Calculated properties

We ran r2SCAN+rVV10 on BaAlBi2 [P4/nmm] and found that its states at the Fermi level is 0.41 per eV per atom. We ran DFT (r2SCAN) on IrSn4Zn [No. 12] and found that its states at the Fermi level is 0.42 per eV per atom. When B4MoTaW2 [No. 25] is calculated with DFT (r2SCAN), the states at the Fermi level is 0.33 per eV per atom. We ran r2SCAN+rVV10 on Ca2RhSi [R3m] and found that its states at the Fermi level is 0.70 per eV per atom. When Hf2Mg [No. 139] is calculated with DFT (r2SCAN), the states at the Fermi level is 0.43 per eV per atom. We ran DFT (r2SCAN) on Y2Ga4Al3 [Cmce] and found that its states at the Fermi level is 0.31 per eV per atom. We ran r2SCAN+rVV10 on CeSe3Yb [No. 63] and found that its states at the Fermi level is 1.63 per eV per atom. When SnTeY2 [No. 141] is calculated with r2SCAN+rVV10, the states at the Fermi level is 0.15 per eV per atom. We ran DFT (r2SCAN) on Cu5Zn3 [P4/mmm] and found that its states at the Fermi level is 0.25 per eV per atom. We ran DFT (r2SCAN) on Ag2F6La [No. 12] and found that its states at the Fermi level is 0.24 per eV per atom. We ran DFT (r2SCAN) on L12 AlZr3 and found that its states at the Fermi level is 0.68 per eV per atom. We ran DFT (r2SCAN) on LaRh2SiZn [No. 129] and found that its states at the Fermi level is 0.34 per eV per atom. We ran DFT (r2SCAN) on Al2Si2Sr [No. 164] and found that its states at the Fermi level is 0.081 per eV per atom. When Pd4Si3Sr4 [No. 15] is calculated with DFT (r2SCAN), the states at the Fermi level is 0.40 per eV per atom. When Co5GaSc2Si2 [No. 127] is calculated with DFT (r2SCAN), the states at the Fermi level is 0.43 per eV per atom. We ran DFT (r2SCAN) on Ag7CaZn5 [No. 44] and found that its states at the Fermi level is 0.31 per eV per atom.